Calculated properties

| crystal | system | functional | remark | result |
|---|---|---|---|---|
| amorphous In-Ga oxide (In:Ga = 3:1) | 18 Ga atoms, defect-free, quenched sample 7 | r²SCAN with semicore states | such values missed their lab check; a learned potential made the glass | average magnitude of the ⁷¹Ga quadrupole coupling constant C_Q over all Ga atoms 17.6 MHz; average absolute nuclear quadrupole coupling constant (C_Q) of ⁷¹Ga for the 10 sites with 4-fold oxygen coordination 15.7 MHz; average absolute nuclear quadrupole coupling constant (C_Q) of ⁷¹Ga for the 6 sites with 5-fold oxygen coordination 21.9 MHz |
| amorphous In-Ga-Zn-O (In:Ga:Zn = 5:1:6) | 6 Ga atoms, defect-free, quenched sample 7 | LAK on r²SCAN geometries | such values missed their lab check; a learned potential made the glass | average magnitude of the ⁷¹Ga quadrupole coupling constant C_Q over all Ga atoms 12.6 MHz |
| amorphous In-Ga-Zn oxide (In:Ga:Zn = 1:2:1) | 36 Ga atoms, defect-free, quenched sample 8 | LAK on r²SCAN geometries | such values missed their lab check; a learned potential made the glass | average magnitude of the ⁷¹Ga quadrupole coupling constant C_Q over all Ga atoms 14.4 MHz; average absolute nuclear quadrupole coupling constant (C_Q) of ⁷¹Ga for the 18 sites with 4-fold oxygen coordination 14.6 MHz; average absolute nuclear quadrupole coupling constant (C_Q) of ⁷¹Ga for the 16 sites with 5-fold oxygen coordination 14.0 MHz |
| amorphous In-Ga-Zn-O (In:Ga:Zn = 10:1:1) | 6 Ga atoms, defect-free, quenched sample 7 | r²SCAN with semicore states | such values missed their lab check; a learned potential made the glass | average magnitude of the ⁷¹Ga quadrupole coupling constant C_Q over all Ga atoms 15.9 MHz; average absolute nuclear quadrupole coupling constant (C_Q) of ⁷¹Ga for the 4 sites with 4-fold oxygen coordination 14.4 MHz |
| amorphous InGaO_x (In/Ga = 1/2) | 48 Ga atoms, defect-free, quenched sample 5 | LAK on r²SCAN geometries | such values missed their lab check; a learned potential made the glass | average magnitude of the ⁷¹Ga quadrupole coupling constant C_Q over all Ga atoms 16.0 MHz; average absolute nuclear quadrupole coupling constant (C_Q) of ⁷¹Ga for the 21 sites with 4-fold oxygen coordination 16.6 MHz; average absolute nuclear quadrupole coupling constant (C_Q) of ⁷¹Ga for the 27 sites with 5-fold oxygen coordination 15.5 MHz |